DFT results

the Lu vacancy on Al/Lu-terminated C15 Al2Lu(110) (ideal cut, lowest-energy termination) was studied in r2SCAN + transition-state theory with r2SCAN vibrations (remark: this method missed its lab check on pure metals' adatoms; a lower electronic state may exist; this ideal face wouldn't be stable in equilibrium), where its log10 of the defect's own diffusion coefficient in cm²/s at 300 °C (along [-110]) equals -10.8, its log10 of the surface mass-transport diffusivity δD in cm³/s at 100 °C (along [-110], stoichiometric crystal) equals -28.4, its log10 of the surface mass-transport diffusivity δD in cm³/s at 300 °C (along [-110], stoichiometric crystal) equals -21.9 and its log10 of the surface mass-transport diffusivity δD in cm³/s at 400 °C (along [-110], stoichiometric crystal) equals -20.0. The point defect W_In in InGaZnO4 in No. 10 (with its cations ordered, on the In site with 6 O neighbours at a mean 2.19 Å, net spin 1 μB at charge +2 and 2 μB at charge +1) was studied in HISS (remark: this method missed its lab check), where its transition level above valence band (+2/+1) equals 3.03 eV and its transition level below conduction band (+2/+1) equals 1.01 eV.